First-principles data

We ran r2SCAN+rVV10 on Al0.75Sc0.25N constrained to the flat-layered hexagonal structure and containing 18.8% Be on a cation basis plus compensating V_N on 6.25% of the N sublattice (zero stress, one Al27Sc12Be9N45 special quasirandom structure (SQS)) and found that its effective coordination of Al atoms is 4.3, its mean bond length of aluminum atoms is 1.940 Å, its effective coordination of Be atoms is 2.8, its mean bond length of beryllium atoms is 1.742 Å, its effective coordination of Sc atoms is 4.6 and its mean bond length of scandium atoms is 2.099 Å.
When the reaction C2H4* → 2 CH2* on Al/Sc-terminated Al3Sc(111) is calculated with r2SCAN+rVV10//rev-vdW-DF2 (remark: the same calculation in rev-vdW-DF2 missed its lab check), the barrier height from the adsorbed reactant to the transition state is 1.42 eV and the ETS relative to the gas-phase reactant is 0.27 eV.
We ran detailed balance with unit sticking on RPBE//rev-vdW-DF2 on Si2H6(ads) on TiSi(210) (Si-term., b < c < a) (remark: the same calculation in rev-vdW-DF2 missed its lab check on binding energies; an adsorbate has partly split) and found that its log10(kd/s⁻¹) for desorption at 200 °C is 9.4, its log10(kd/s⁻¹) for desorption at 300 °C is 10.9 and its log10(kd/s⁻¹) for desorption at 400 °C is 11.9.
We ran r²SCAN on an O atom (bonded to 3 Ga; 3.39 Å from the defect) (the lower in coupling of 2 such) at interstitial H (charge -1; as a hydroxyl; nearest metals Ga at 2.0 Å, Ga at 2.5 Å, Ga at 2.5 Å, Ga at 3.1 Å and Ga at 3.7 Å) in glassy Ga2O3 (remark: such values missed their lab check; a learned potential made the glass; metals trap two of the electrons, and in HSE06 such forms are almost never as stable as charge +1) and found that its ¹⁷O quadrupole coupling C_Q (eQV_zz/h) is 5.63 MHz and its EFG asymmetry parameter η is 0.20.
We ran DD-PBE0 on HSE06 geometries on a N vacancy in β-Si3N4 (charge -2, spin 1/2, on the N site with 3 Si at a mean 1.74 Å, about Cs symmetry, nucleus: Si with 4 N at 1.71 to 1.75 Å, 5.19 Å from the atom with the most spin, mean of 2 alike) and found that its Voronoi atomic spin population ρ is 0.015 electrons.
We ran r2SCAN+rVV10 on lone bismuth atom on a free-standing one-layer 1T-PtSe2 membrane with one missing Se atom in the top face (relaxed adsorption geometry, approach from above) and found that its Bader effective charge of Bi, positive for electron loss is 0.74 e, its site-projected moment of Bi (Hirshfeld scheme) is 0.14 Bohr magnetons, its net spin moment is 1 Bohr magnetons and its minimum Bi–Pt separation is 2.69 Å.
We ran r2SCAN+rVV10 on Ruddlesden-Popper-type Sr3Zr2O7 ((001) film at -2% biaxial strain, space group Cmc21, the ideal Ruddlesden-Popper cell's axes a ≤ b) (remark: not checked against measurements) and found that its a-axis length is 4.026 Å, its lattice constant b is 4.026 Å, its lattice constant c is 21.336 Å, its volume per f.u. is 172.88 Å³ and its mean angle subtended at a shared anion by adjacent octahedral cations is 155.6 deg.
When the aqueous cleavage of the Si-Si bond of SiH(NH2)2-SiH3 (a cluster model of silicon-rich nitride) by HF2⁻ (3 further explicit waters, etchant at 1 mol/L, associative path) is calculated with ωB97M-V/SMD//B3LYP-D4 (remark: this method missed its lab check; probably overstates the barrier, as another protonated group would leave first), the gas-phase electronic term ΔE‡_gas of the Gibbs energy of activation at 25 °C is 24.6 kJ mol⁻¹, the contribution of implicit solvation to the free energy of activation at 25 °C is 18.4 kJ mol⁻¹, the zero-point component ΔE_ZPE of the Gibbs activation energy at 25 °C is 2.4 kJ mol⁻¹, the thermal enthalpy term in the activation free energy at 25 °C is -5.0 kJ mol⁻¹ and the activation entropy term −TΔS‡ at 25 °C is 15.4 kJ mol⁻¹.